Computed values

1. Pb₂Sn₄TeSSe₄ (space group No. 65): PBEsol ΔHf -0.42 eV per atom
2. Ti₃Pd₇ (space group No. 12): BEEF-vdW (remark: doubtful: it includes the strain energy of another functional's geometry) ΔHf -0.55 eV per atom